First-principles data

Compound & Case & Method & XPS chemical shift of Mg 2p3/2 from the substrate component [eV] & Mg 2p3/2 CLS in the initial-state approximation, relative to the substrate peak [eV] & Final-state contribution to the Mg 2p3/2 core-level shift relative to the substrate peak [eV] \\
\hline
bare MgO (100) substrate & surface Mg atom (bonded to 5 O, and to O of the adsorbate; 0.1 Å above the adsorbate-free surface's top heavy atom) beside intact adsorbed EtOH, coverage 0.71 per nm² & r2SCAN ΔSCF on r2SCAN+rVV10 geometries & 0.55 & 0.33 & 0.22 \\